Calculated properties

In4AlSb3P2 (space group Cm), +0.5% equibiaxial strain in (001) / DFT-PBEsol / E(ε) − E(0): 0.359 meV atom⁻¹ / mean in-plane normal stress in the tension-positive convention: 0.386 GPa
RbK2NaBr4 (space group P2/m), +3% equibiaxial strain in (001) / optPBE-vdW / E(ε) − E(0): 3.857 meV atom⁻¹ / mean in-plane normal stress in the tension-positive convention: 0.602 GPa
WAlO4 (space group Cmmm), under biaxial strain of +2% in the (001) plane, other dimensions fixed / PET-OMAD-S (machine-learned potential) / E(ε) − E(0): 13.72 meV atom⁻¹ / mean in-plane normal stress in the tension-positive convention: 10.44 GPa
HgZn4STe4 (space group R3m), uniaxial strain ε = -0.5% along [1-100] / DFT-r2SCAN / E(ε) − E(0): 0.123 meV atom⁻¹ / uniaxial stress σ (positive in tension): -0.284 GPa
BaBiO2I (space group I4mm), applied [100]–[001] shear of +2.25% / r2SCAN-L / E(ε) − E(0): 0.499 meV atom⁻¹ / shear stress: 0.303 GPa
yttrium oxytelluride (Y2O2Te) (space group I4/mmm), +1.6% [100] uniaxial strain, lateral dimensions fixed / SevenNet-l3i5 (machine-learned potential) / E(ε) − E(0): 2.328 meV atom⁻¹ / uniaxial stress σ (positive in tension): 2.352 GPa
Ta2TiSi3C6 (space group P3m1), +3.6% shear strain between [0001] and [11-20] / MACE-MPA-0 (machine-learned potential) / E(ε) − E(0): 2.579 meV atom⁻¹ / shear stress: 1.886 GPa
Ba2Rh2Zn (space group R-3m), -2.4% equibiaxial strain in (0001) / PET-OMat-S (machine-learned potential) / E(ε) − E(0): 12.16 meV atom⁻¹ / mean in-plane normal stress in the tension-positive convention: -2.400 GPa